DFT results

hexagonal boron nitride (+1.5% shear, axes [1-100] and [0001]) was studied in GFN1-xTB (tight binding), where its lowest zone-center optical phonon frequency (negative if imaginary) equals 11.35 cm-1.

Within RPA@PBEsol, AlCrH6 (R-3, No. 148) (remark: doubtful: it includes the strain energy of another functional's geometry) is found to have an enthalpy of formation of 0.14 eV atom⁻¹.

SnPb3Te4 (Cmmm, No. 65) was studied in DFT (r2SCAN), where its mean atomic volume equals 34.3 Å3/atom.

AlAu (P6/mmm, No. 191) was studied in hybrid DFT (HSE06), where its mean atomic volume equals 19.3 Å3/atom.